Calculated properties

Task: estimate the r²SCAN with a full core hole result for an O atom (neighbours Zn at 1.92 Å (which has 4 O), Zn at 1.95 Å (4 O), Zn at 1.99 Å (4 O), Zn at 2.03 Å (4 O); 3.13 Å from the defect) at an O vacancy (charge +2; the missing O was bonded to 2 In and 2 Zn; nearest metals In at 2.2 Å, In at 2.4 Å, Zn at 2.7 Å, Zn at 2.9 Å and Zn at 3.1 Å) in InGaZnO$_{4}$ (amorphous, quench rate = 270 K/ps) (1 eV line broadening, absolute energy scale set by the measured peak of ZnO) (remark: such values missed their lab check; a learned potential made the glass).
Answer: photon energy at which the O K-edge absorption cross section first reaches 0.25 Mb 532.57 eV, O K-edge absorption centroid position in the 528–548 eV window 538.59 eV, energy position of peak 1 of 2 in the O K-edge X-ray absorption near-edge structure 534.9 eV and position of the 2nd of 2 oxygen K-edge absorption peaks 541.0 eV